Simulation summary

Ca4Tm9H4O8F15 (P21/m) / DFT (r2SCAN) / density 6.90 g/cm³ / energy above competing phases 39 meV/atom
CaBi2 (Cmmm) / r²SCAN+rVV10 / density 8.25 g/cm³ / energy above competing phases 22 meV/atom / cohesive energy 3.04 eV/atom / states at Fermi level 0.34 per eV per atom
ScTaB4 (P6/mmm) / DFT (r2SCAN) / density 7.90 g/cm³ / energy above competing phases 11 meV/atom / cohesive energy 7.03 eV/atom / states at Fermi level 0.13 per eV per atom
Pa2Fe3Co (R-3m) / DFT (r2SCAN) / density 12.50 g/cm³ / energy above competing phases 32 meV/atom / cohesive energy 5.31 eV/atom / states at Fermi level 1.06 per eV per atom
KCuAl2Te4 (I41/acd) / DFT (r2SCAN) / density 4.16 g/cm³ / energy above competing phases 111 meV/atom / cohesive energy 3.21 eV/atom
MgCuSb (I-4c2) / r²SCAN+rVV10 / density 5.97 g/cm³ / energy above competing phases 56 meV/atom / cohesive energy 3.19 eV/atom
HgGaAlSiAs4 (I-4) / DFT (r2SCAN) / density 5.54 g/cm³ / energy above competing phases 53 meV/atom / cohesive energy 3.14 eV/atom
Li5SnGe (R3m) / DFT (PBEsol) / density 3.34 g/cm³ / energy above competing phases 11 meV/atom / states at Fermi level 0.16 per eV per atom
In2AsTe (R-3m) / r²SCAN+rVV10 / density 6.97 g/cm³ / energy above competing phases 76 meV/atom / cohesive energy 3.04 eV/atom / states at Fermi level 0.20 per eV per atom
ZnBe4Se5 (I-4) / DFT (r2SCAN) / density 4.53 g/cm³ / energy above competing phases 10 meV/atom / cohesive energy 3.84 eV/atom
YWN3 (Pnma) / DFT (r2SCAN) / density 7.04 g/cm³ / energy above competing phases -27 meV/atom / cohesive energy 6.51 eV/atom
AlRhO3 (R3m) / DFT (r2SCAN) / density 6.01 g/cm³ / energy above competing phases 18 meV/atom / cohesive energy 5.61 eV/atom
KBC5 (Amm2) / hybrid DFT (HSE06) / density 2.05 g/cm³
layered LiNbO2 / r²SCAN+rVV10 / density 5.80 g/cm³ / energy above competing phases -124 meV/atom / cohesive energy 6.18 eV/atom
chalcopyrite LiInTe2 / rev-vdW-DF2 / density 4.67 g/cm³ / energy above competing phases -24 meV/atom; vs measured: density 4.87 g/cm³ (tetragonal)
Tl2Cd2ZnS4 (Ibam) / r²SCAN+rVV10 / density 6.19 g/cm³ / cohesive energy 3.01 eV/atom
La3NiRh2P3 (P63/mmc) / DFT (r2SCAN) / density 7.08 g/cm³ / energy above competing phases 12 meV/atom / cohesive energy 5.51 eV/atom / states at Fermi level 0.37 per eV per atom
Mg2TaN3 (Cmc21) / DFT (r2SCAN) / density 5.70 g/cm³ / energy above competing phases 53 meV/atom / cohesive energy 5.56 eV/atom
SnBi2Sb2 (R-3m) / r²SCAN+rVV10 / density 8.45 g/cm³ / energy above competing phases 52 meV/atom / cohesive energy 2.79 eV/atom / states at Fermi level 0.55 per eV per atom
CoIrSb6 (Pccm) / DFT (r2SCAN) / density 8.38 g/cm³ / energy above competing phases 7 meV/atom / cohesive energy 3.66 eV/atom
SiTe2 (I-42d) / DFT (r2SCAN) / density 4.53 g/cm³ / energy above competing phases 7 meV/atom / cohesive energy 3.17 eV/atom; vs measured: SiTe2 (phase not stated): density 4.39 g/cm³
chalcopyrite CdGeP2 (I-42d) / DFT (r2SCAN) / density 4.56 g/cm³ / energy above competing phases -18 meV/atom / cohesive energy 3.10 eV/atom; vs measured: density 4.48 g/cm³ (chalcopyrite)
Nd2Cr3O12 (C2/c) / r²SCAN+U / density 4.55 g/cm³ / energy above competing phases 13 meV/atom
Na3Be3GeAs2 (P-62m) / DFT (r2SCAN) / density 3.09 g/cm³ / energy above competing phases 117 meV/atom / cohesive energy 2.98 eV/atom / states at Fermi level 0.23 per eV per atom